When an O atom (bonded to 2 Ga and 1 Zn at 1.84 to 1.96 Å) in amorphous gallium-zinc oxide (2:1 Ga:Zn) (quenched sample no. 1, free of defects) is calculated with HSE06 on r²SCAN geometries (remark: such values missed their lab check; a learned potential made the glass), the ¹⁷O NMR quadrupolar coupling parameter C_Q is 6.28 MHz.